Calculated properties

decomposition of the HF adsorbate to F and H adatoms on mixed Al/Ir-terminated IrAl(110)
functional: optB88-vdW//rev-vdW-DF2
remark: not checked against measurements
reaction energy (each species adsorbed separately): -1.08 eV

Nb(110) with 0.8 F per nm² on its terrace, etch step *NbF4 + *F → NbF5(g) (the Nb is an adatom, and takes F from the terrace), 1.23 nm² cell
functional: rev-vdW-DF2//r2SCAN+rVV10
remark: not checked against measurements; its electronic state is in doubt; other bonds change too
desorption energy of the gaseous product (from its lowest adsorbed form found): 2.37 eV

TaC (space group Fm-3m), Ni migration by the vacancy mechanism, on C's site, paired with a vacancy of C
functional: RPBE on r2SCAN geometries
remark: not checked against measurements; activation energies built on it missed their lab check
migration barrier (in all three dimensions): 2.56 eV
top of the highest hop in which the guest moves (above the lowest guest-vacancy pair): 2.08 eV

corundum (Al2O3), Co_i, net spin 0 μB at charge +3 and 1 μB at charge +2, in a metastable form at charge +2
functional: DD-r2SCAN
remark: a lower electronic state was found
transition level above valence band (+3/+2): 2.89 eV
transition level below conduction band (+3/+2): 7.25 eV